Within HSE, AgScZrS4 (Imma, no. 74) is found to have an ion-clamped dielectric constant of 7.09, a n of 2.66, a birefringence Δn of 0.086, a reflectance in the transparent region below the gap of 0.206 and an electronic polarisability of 24.7 Å³ per formula unit.
Within HSE, Ba2PCl (R-3m, no. 166) is found to have an ion-clamped dielectric constant of 4.88, a n of 2.21, a birefringence Δn of 0.212, a reflectance in the transparent region below the gap of 0.142 and an electronic polarisability of 18.7 Å³ per formula unit.
Within r²SCAN, barium metasilicate (C2/c, no. 15) is found to have an ion-clamped dielectric constant of 2.70, an ε_0 − ε_∞ of 5.00, a n of 1.64, a birefringence Δn of 0.033, a reflectance in the transparent region below the gap of 0.059 and an electronic polarisability of 7.37 Å³ per formula unit. When BaSiO3 (P212121) is measured, the refractive index is 1.67.
Within HSE, VIrSn (F-43m) is found to have an ion-clamped dielectric constant of 22.3, a n of 4.72, a birefringence Δn of 0.000, a reflectance in the transparent region below the gap of 0.423 and an electronic polarisability of 11.6 Å³ per formula unit.
Within HSE, K4SrU3O12 (Im-3m) is found to have an ion-clamped dielectric constant of 3.69, a n of 1.92, a birefringence Δn of 0.000, a reflectance in the transparent region below the gap of 0.099 and an electronic polarisability of 37.2 Å³ per formula unit.
Within r²SCAN and r²SCAN+rVV10, AgCdInS3 (Cm, no. 8) is found to have an ion-clamped dielectric constant of 6.39, an ε_0 − ε_∞ of 3.23, a n of 2.53, a birefringence Δn of 0.022, a reflectance in the transparent region below the gap of 0.188 and an electronic polarisability of 22.6 Å³ per formula unit.
Within HSE, FeF6 (C2/c, no. 15) is found to have an ion-clamped dielectric constant of 2.28, a n of 1.51, a birefringence Δn of 0.185, a reflectance in the transparent region below the gap of 0.041 and an electronic polarisability of 6.79 Å³ per formula unit.
Within HSE, Ca2MgAsP (Cmc2_1, no. 36) is found to have an ion-clamped dielectric constant of 7.27, a n of 2.70, a birefringence Δn of 0.009, a reflectance in the transparent region below the gap of 0.211 and an electronic polarisability of 19.8 Å³ per formula unit.
Within HSE, KBiP2Se6 (P2_1, no. 4) is found to have an ion-clamped dielectric constant of 7.08, a n of 2.66, a birefringence Δn of 0.229, a reflectance in the transparent region below the gap of 0.206 and an electronic polarisability of 43.2 Å³ per formula unit.
Within HSE, MgCoFe4O8 (R3m, no. 160) is found to have an ion-clamped dielectric constant of 4.96, a n of 2.23, a birefringence Δn of 0.070, a reflectance in the transparent region below the gap of 0.145 and an electronic polarisability of 20.2 Å³ per formula unit.
Within r²SCAN and r²SCAN+rVV10, CuC3NH4I (P-1, no. 2) is found to have an ion-clamped dielectric constant of 4.21, an ε_0 − ε_∞ of 0.81, a n of 2.05, a birefringence Δn of 0.335, a reflectance in the transparent region below the gap of 0.119 and an electronic polarisability of 15.2 Å³ per formula unit.
Tb3Si2S8I (C2/c, no. 15) was studied in r²SCAN, where its ion-clamped dielectric constant equals 6.09, its ε_0 − ε_∞ equals 9.02, its n equals 2.47, its birefringence Δn equals 0.034, its reflectance in the transparent region below the gap equals 0.179 and its electronic polarisability equals 47.6 Å³ per formula unit.
CaAgScSe3 (P2_1/m, no. 11) was studied in r²SCAN, where its ion-clamped dielectric constant equals 7.89, its ε_0 − ε_∞ equals 11.9, its n equals 2.81, its birefringence Δn equals 0.185, its reflectance in the transparent region below the gap equals 0.226 and its electronic polarisability equals 23.0 Å³ per formula unit.
α-Sr2CrO4 was studied in HSE, where its ion-clamped dielectric constant equals 4.73, its n equals 2.17, its birefringence Δn equals 0.032, its reflectance in the transparent region below the gap equals 0.137 and its electronic polarisability equals 12.1 Å³ per formula unit.
La2AgPtO6 (C2/m, no. 12) was studied in r²SCAN and HSE06, where its ion-clamped dielectric constant equals 6.92, its ε_0 − ε_∞ equals 14.8, its n equals 2.63, its birefringence Δn equals 0.584, its reflectance in the transparent region below the gap equals 0.202 and its electronic polarisability equals 21.9 Å³ per formula unit.
ZnGa2Te3Se (P1, no. 1) was studied in r²SCAN and r²SCAN+rVV10, where its ion-clamped dielectric constant equals 8.59, its ε_0 − ε_∞ equals 2.74, its n equals 2.93, its birefringence Δn equals 0.111, its reflectance in the transparent region below the gap equals 0.241 and its electronic polarisability equals 34.1 Å³ per formula unit.
MgMo2O2(PO4)2 (P1) was studied in HSE, where its ion-clamped dielectric constant equals 4.89, its n equals 2.21, its birefringence Δn equals 1.099, its reflectance in the transparent region below the gap equals 0.142 and its electronic polarisability equals 25.3 Å³ per formula unit.
Within HSE, YAuSe2 (Pmn2_1, no. 31) is found to have an ion-clamped dielectric constant of 7.94, a n of 2.82, a birefringence Δn of 0.251, a reflectance in the transparent region below the gap of 0.227 and an electronic polarisability of 16.6 Å³ per formula unit.
Sr3In2O5F2 (I4/mmm, no. 139) was studied in r²SCAN (remark: has imaginary modes), where its ion-clamped dielectric constant equals 3.30, its n equals 1.82, its birefringence Δn equals 0.088, its reflectance in the transparent region below the gap equals 0.084, its electronic polarisability equals 19.2 Å³ per formula unit and its highest longitudinal-optic (LO) polar mode frequency equals 732 1/cm.
Within PBEsol+U, Tm5Re2O12 (C2/m, no. 12) is found to have an ion-clamped dielectric constant of 5.54, an ε_0 − ε_∞ of 10.9, a n of 2.35, a birefringence Δn of 0.455, a reflectance in the transparent region below the gap of 0.163 and an electronic polarisability of 33.9 Å³ per formula unit.
Within HSE, FeAl3 (P42/mnm) is found to have an ion-clamped dielectric constant of 19.3, a n of 4.39, a birefringence Δn of 0.088, a reflectance in the transparent region below the gap of 0.396 and an electronic polarisability of 12.5 Å³ per formula unit.
Sr2Cu(SeO3)3 (P-1, no. 2) was studied in HSE, where its ion-clamped dielectric constant equals 3.21, its n equals 1.79, its birefringence Δn equals 0.054, its reflectance in the transparent region below the gap equals 0.080 and its electronic polarisability equals 22.7 Å³ per formula unit.
Within r²SCAN, Na5Er4Si4O16F (I-4, no. 82) is found to have an ion-clamped dielectric constant of 2.95, an ε_0 − ε_∞ of 8.30, a n of 1.72, a birefringence Δn of 0.014, a reflectance in the transparent region below the gap of 0.070 and an electronic polarisability of 33.1 Å³ per formula unit.
Within r²SCAN+U and HSE06, CaMn2SnO6 (R3, no. 146) is found to have an ion-clamped dielectric constant of 5.92, an ε_0 − ε_∞ of 8.23, a n of 2.43, a birefringence Δn of 0.146, a reflectance in the transparent region below the gap of 0.174 and an electronic polarisability of 17.3 Å³ per formula unit.
Sr5(BO3)3Cl (C222_1, no. 20) was studied in r²SCAN, where its ion-clamped dielectric constant equals 2.93, its ε_0 − ε_∞ equals 6.62, its n equals 1.71, its birefringence Δn equals 0.023, its reflectance in the transparent region below the gap equals 0.069 and its electronic polarisability equals 24.7 Å³ per formula unit.
Within r²SCAN, Fe3Al2Si3 (P-1, no. 2) is found to have an ion-clamped dielectric constant of 23.9, an ε_0 − ε_∞ of 20.4, a n of 4.88, a birefringence Δn of 0.307, a reflectance in the transparent region below the gap of 0.436 and an electronic polarisability of 20.2 Å³ per formula unit.
Within HSE, Y3Fe2Ga3O12 garnet is found to have an ion-clamped dielectric constant of 4.00, a n of 2.00, a birefringence Δn of 0.000, a reflectance in the transparent region below the gap of 0.111 and an electronic polarisability of 28.1 Å³ per formula unit.
Within HSE, lanthanum monosilicate (P2_1/c, no. 14) is found to have an ion-clamped dielectric constant of 3.43, a n of 1.85, a birefringence Δn of 0.039, a reflectance in the transparent region below the gap of 0.089 and an electronic polarisability of 12.5 Å³ per formula unit. Experiment gives it a refractive index of 1.855 (at 589 nm, middle principal value).
PdF5 (C2/c, no. 15) was studied in HSE, where its ion-clamped dielectric constant equals 4.50, its n equals 2.12, its birefringence Δn equals 0.186, its reflectance in the transparent region below the gap equals 0.129 and its electronic polarisability equals 9.34 Å³ per formula unit.
Within r²SCAN, Ag2HgGeS4 (Pc, no. 7) is found to have an ion-clamped dielectric constant of 7.34, an ε_0 − ε_∞ of 5.47, a n of 2.71, a birefringence Δn of 0.068, a reflectance in the transparent region below the gap of 0.212 and an electronic polarisability of 30.0 Å³ per formula unit.
Within HSE, CuCo2F9 (C2, no. 5) is found to have an ion-clamped dielectric constant of 3.23, a n of 1.80, a birefringence Δn of 0.018, a reflectance in the transparent region below the gap of 0.081 and an electronic polarisability of 16.5 Å³ per formula unit.
zinc aluminum telluride (I-4, no. 82) was studied in r²SCAN and r²SCAN+rVV10, where its ion-clamped dielectric constant equals 7.37, its ε_0 − ε_∞ equals 2.29, its n equals 2.72, its birefringence Δn equals 0.009, its reflectance in the transparent region below the gap equals 0.213 and its electronic polarisability equals 34.6 Å³ per formula unit.